First-principles data

We ran PBEsol on HSE06 geometries on interstitial Re in diamond cubic Si (Fd-3m) (charge 0, spin 1/2, about D2 symmetry, nucleus: Re with 10 Si at 2.45 to 2.73 Å, part of the defect and with the most spin) (remark: transition-metal guests' couplings missed their lab check; not a gapped ground state in this method; sensitive to the k-mesh; the orbital term is left out, and may be large) and found that its isotropic ¹⁸⁷Re hyperfine coupling a is -71.1 MHz and its axial ¹⁸⁷Re hyperfine coupling b (A∥ = a + 2b) is -21.6 MHz.